Simulation summary

crystal  space group  case  method  remark  result
aluminum gallium phosphide (AlGaP$_{2}$)  P$\bar{4}$m2  periodic 4/4 multilayer  revPBE  -  effective mass of electrons 0.37 m0
Heusler Cu$_{2}$MnIn  -  -  LDA  doubtful: it includes the strain energy of another functional's geometry  E$_{f}$ 0.19 eV atom⁻¹